Crystal	Space group	System	lab value	Functional	Work function [eV]
MnNaH4(010) slab	Cmmm	10.2 Å thick film	-	PBE	4.48
body-centered cubic K(111) slab	-	12.0 Å thick film	K (Im-3m): work function = 2.3 eV (approximate)	PBE	2.18
TiWV2(110) slab	Fm-3m	8.7 Å thick film	-	PBE	4.62
In	-	(001) surface slab, roughly 13 angstroms thick	-	PBE	3.78
TiSi2-type TiGe2(100) slab	-	6.2 Å thick film	-	rev-vdW-DF2	4.24
ZnRu2Ge(110) slab	P4/mmm	8.4 Å thick film	-	r2SCAN+rVV10	4.77
AlAg(11-20) slab	R-3m	7.4 Å thick film	-	PBE	4.36
Ni5Pd2(100) slab	C2/m	8.0 Å thick film	-	PBEsol	4.75